DFT results

* Zr4TaGe3 [I4/mcm]: r2SCAN+SOC theoretical band gap 0.00 eV
* YS₂ [P2₁/c, No. 14]: GGA-PBEsol B0 90 GPa